Simulation summary

Q: What does PBEsol+DMFT at 600 K with a fixed double counting, paramagnetic give for Hf2Ni3Ga5 (Cmc21)?
A: The energy gap from paramagnetic DMFT is 0.0 eV, the m*/m<sub>DFT</sub> from DMFT is 1.09, the electronic specific heat coefficient γ per formula unit from dynamical mean-field theory is 9.0 mJ/(mol K²), the largest DMFT instantaneous on-site magnetic moment (z component) is 1.02 μB and the max. long-lived local moment m<sub>z</sub> (DMFT, PM phase) is 0.03 μB.

Task: estimate the HSE06 hybrid DFT result for Li2BiSe3 (P-1).
Answer: calculated bandgap 1.39 eV

Task: estimate the DFT-LDA result for D019 Mn<sub>3</sub>Ga.
Answer: stabilisation energy of non-collinear magnetic order with respect to the lowest-energy collinear order 32.1 meV per magnetic atom, frozen-geometry noncollinear (NCL) energy gain 41.4 meV per magnetic atom, stabilisation energy of non-coplanar magnetic order with respect to the lowest-energy planar or collinear order 0.0 meV per magnetic atom, energy gain ΔE of the lowest spin order identified, collinear or noncollinear, vs. the candidate's own order 32.1 meV per magnetic atom, angle between the closest noncollinear magnetic moments 120 ° and resultant moment per magnetic site with spin orientations relaxed 0.00 μB

Q: What does HSE06 hybrid DFT give for Pr<sub>2</sub>RhB<sub>10</sub> (Pbam, orthorhombic) (remark: 4f levels left out)?
A: The calculated bandgap is 0.00 eV.

Q: What does r2SCAN meta-GGA give for calcium ferrite-type NaRh<sub>2</sub>O<sub>4</sub>?
A: The formation energy per atom is -1.23 eV atom⁻¹.

Task: estimate the r2SCAN+U result for CaMo<sub>2</sub>O<sub>4</sub> (Fd-3m, cubic).
Answer: compression modulus 148 GPa

Q: What does DFT (PBEsol) give for SrIr<sub>4</sub>B<sub>4</sub> (P4<sub>2</sub>/n, tetragonal)?
A: The formation energy per atom is -0.47 eV atom⁻¹.

Q: What does r2SCAN meta-GGA give for MnNi<sub>4</sub>Ga<sub>3</sub> (P4/mmm, tetragonal)?
A: The compression modulus is 169 GPa.

Q: What does r2SCAN meta-GGA give for the MnP-type nickel monogermanide(011) surface (spin polarization neglected)?
A: The surface energy is 1.32 J/m^2.

Task: estimate the r2SCAN+U result for TiVO<sub>4</sub> (P2/c, monoclinic).
Answer: calculated E<sub>g</sub>^dir 0.59 eV

Q: What does r2SCAN+U give for TiV<sub>2</sub>O<sub>4</sub> (P-1, triclinic)?
A: The shear modulus μ is 91 GPa and the Young's modulus (Y) is 231 GPa.

Q: What does r2SCAN meta-GGA give for MnCu<sub>4</sub>Sn (F-43m, cubic)?
A: The calculated bandgap is 0.00 eV.